First-principles data

[r2SCAN] orthorhombic Ni2Si (dinickel silicide) [Pnma], interstitial Ru (Ru_i) diffusion, axes b < a < c: Bader charge of Ru (at the transition state) = -0.87 e, magnetic moment of Ru (at the transition state) = 0 μB, relaxation volume (at the transition state) = 24.7 Å³, shortest Ru-Si distance (at the transition state) = 2.17 Å, shortest Ru-Ni distance (at the transition state) = 2.24 Å
[HSE06] near-interface Ga dangling bond (three N neighbours) with an extra H, Si3N4 on polar-face GaN, 0.6 Å into the GaN from interface 1, the Ga face, (0001), of GaN against Si3N4 (remark: one site in one model; one charge is only metastable; a lower structure may be missing; the passivant doesn't stay bonded at the defect; a form with H as a separate proton is probably lower; the defect moves or rebonds away from this site; this method missed its lab check): transition level above valence band of GaN (0/-1) = 5.13 eV